Simulation summary

crystal; space group; case; theory; remark; result
As1 Ga2 Ge2; I4₁/amd, #141; -; r2SCAN, from the Fermi surface; -; mean plasma frequency 3.46 eV
As2 Sn1 Zn1; P-42c, #112; (116) facet; r2SCAN+rVV10; -; γ_surf 0.87 J m-2
Bi1 Br1 Sr2; R-3m, #166; -; r2SCAN+rVV10; -; total magnetic moment per atom 0.00 Bohr magnetons per atom
As1 Ta1; P-6m2, #187; -; r2SCAN+rVV10; -; total magnetic moment per atom 0.00 Bohr magnetons per atom
As1 Sc3 Se2; C2/c, #15; spin-orbit: if heavy; r2SCAN meta-GGA; -; "electrical resistivity due to phonon scattering at 300 K in the direction of highest conductivity (r²SCAN plus any spin-orbit coupling correction) 21.63 micro-ohm cm; ρ_max/ρ_min over directions (r2SCAN, SOC-corrected where applicable) 1.64; Ziman resistivity ρe-ph at T = 77 K (r²SCAN plus SOC correction, if any) 3.54 micro-ohm cm; r2SCAN phonon-limited temperature coefficient of resistivity α at 300 K with any correction for spin-orbit coupling 0.370 % per K; Drude relaxation time at 300 K (r2SCAN, with any spin-orbit correction) 10.0 fs; Drude plasma energy at the r2SCAN level, with any correction for the spin-orbit interaction 4.29 eV"
Cs1 Ga1 Hg1 Te3; C2/c, #15; (11-1) facet; r2SCAN meta-GGA; -; γ_surf 0.18 J m-2
Ga1 Li5 Ni4 O12 Ti2; C2, #5; (011) facet; r2SCAN meta-GGA; may be polar; γ_surf 1.31 J m-2
As1 Cs1 Rb1 Te3 Tl1; P2₁3, #198; (310) facet; r2SCAN+rVV10; -; γ_surf 0.28 J m-2